{"formula": "single Pt atom adsorbed on bare Ge(100) in the p(2×2) asymmetric-dimer reconstruction", "xc": "r2SCAN+rVV10", "remark": "a lower site may have been missed; the adatom is metastable, as it's lower once it enters or rearranges the surface", "shortest distance to an Ge atom at the most stable adsorption site [Å]": 2.30, "adsorption height at the most stable site, measured from the clean surface's topmost atom [Å]": 0.43, "q_Bader at the most stable adsorption site [e]": -0.64, "abs(m_s) of the adatom from Hirshfeld partitioning, lowest-energy adsorption site [Bohr magnetons]": 0.00}